Computed values

According to TASK, Ga2Al4P3Sb3 [Pmm2] has a calculated smallest valence-to-conduction band gap at the same k-point of 1.339 eV.

At the HSE06 level, La2Ag3Al4Ge [P-4m2] (remark: doubtful: it includes the strain energy of another functional's geometry) shows a formation energy from the elements of -0.5 eV atom⁻¹.